Computed values

| Formula | System | Functional | Remark | Result |
|---|---|---|---|---|
| SiH3SiH2SiH2 on Si-terminated MnP-type RhSi(011) (cell axes b < a < c) pre-covered with 12.6 Si/nm² | 1.58 nm² cell | r²SCAN+rVV10//rev-vdW-DF2 | the same calculation in rev-vdW-DF2 missed its lab check on clean surfaces; the search may have missed a lower arrangement of the layer | ΔEf [SiH4(g)/H2(g) reference] -0.87 eV; change in adsorbate binding energy from the clean surface (positive = weakened, negative = strengthened) 1.16 eV |
| Si(100)-(2×1), with one H on each dimer atom | reaction Si-H* + Ni(acac)2 → Si-Ni(acac)* + Hacac (ligand exchange on a hydrogen-ended surface), 1.18 nm² cell | RPBE//r²SCAN+rVV10 | not checked against measurements | Ea,overall incl. desorption (largest energy increase from any state to a later one) 1.88 eV |